Calculated properties

Q: What does PBEsol give for Pb2FeNbO6 (lead iron niobium oxide) in P4/mmm, tetragonal (+1.5% equibiaxial strain in (100), other strain components zero)?
A: The average nearest-neighbor distance ⟨d_NN⟩ is 2.116 Å, the shortest O nearest-neighbour distance is 1.977 Å and the longest O bond length in the first coordination shell is 2.034 Å.